DFT results

r2SCAN on r2SCAN+rVV10 geometries predicts that the reaction Si-N + H2 → Si-H + H-N of one molecule with one Si-N bond in a-SiCN:H with 39 at.% H (modeled as Si<sub>36</sub>N<sub>22</sub>C<sub>28</sub>H<sub>54</sub>) (at the bond with the most stable TS found) (remark: barely checked against measurements; the glass is a bond-switching model; probably about 0.2 eV too low, to judge by coupled cluster on molecules; the attacked bond doesn't fully break) has a ΔE‡ relative to the molecule's lowest minimum beside the bond of 1.69 eV.

ωB97M-V//r2SCAN+rVV10 predicts that the reaction Cl* + H* → HCl(g) (recombinative desorption) at the two atoms of one dimer (Si-Cl and Ge-H) on otherwise H-covered Si0.75Ge0.25(001)-2×1, strained to the lattice of Si (−1.0%) (2.36 nm² cell) (remark: r2SCAN+rVV10 missed its lab check on barriers; no saddle was found; one random arrangement of the alloy) has an activation energy barrier (E<sub>a</sub>) of 2.77 eV.

rev-vdW-DF2//r2SCAN+rVV10 gives the reaction O-H* + Si2Cl6 → O-SiCl3* + SiHCl3 (first ligand exchange; SiCl3 = trichlorosilyl) on α-cristobalite SiO2(101) with 4.9 single silanols per nm² (1.63 nm² cell) (remark: r2SCAN+rVV10 missed its lab check on barriers; a higher saddle may lie on the way) a ΔE‡ relative to the adsorbed reactants of 1.47 eV, a ΔE‡ relative to separated reactants of 0.93 eV, a reverse barrier from the adsorbed products of 2.39 eV and an overall activation energy (maximum energy increase from any state to any later state, including desorption) of 1.47 eV.

HSE06-D3(BJ)//r2SCAN+rVV10 predicts that the etch step (*Ge)3GeF + HCl(g) → (*Ge)2GeClF + *GeH (HCl breaking the Ge-Ge back bond) on Ge(111), with one H on each top Ge atom (1.25 nm² cell) (remark: r2SCAN+rVV10 missed its lab check on barriers) has a reaction barrier measured from the adsorbed initial state of 1.99 eV, an E(TS) − E(separated reactants) of 1.64 eV and a reverse activation energy of 1.44 eV.